Q: What does r2SCAN+rVV10 give for an N atom (bonded to 2 C and Zr) of intact adsorbed ZrCp(NMe2)3 on a-Al2O3 with OH coverage of 7.2 nm⁻² (adsorbed at a surface density of 0.45 × 10¹⁴ per cm²) (remark: one small patch, and a learned potential made the glass; the surface is metastable, as it has a lower form; at best metastable, as a reacted form is lower; a bond of the surface opens)?
A: The length of the shortest nitrogen–carbon bond is 1.44 Å, the maximum bond distance r_max(N–C) is 1.46 Å, the bond length d(N-Zr) is 2.04 Å and the vertical distance above the highest heavy atom of the adsorbate-free surface is 3.1 Å.